Formula & Symmetry & System & Method & Remark & Formation energy of the highest transition state for Sb migration, referenced to bulk Sb [eV] \\
\hline
tetragonal tungsten disilicide (WSi2) & I4/mmm, #139 & Sb interstitial migration & optB86b-vdW on r2SCAN geometries & not checked against measurements; may not be converged with the cell's size & 11.25 \\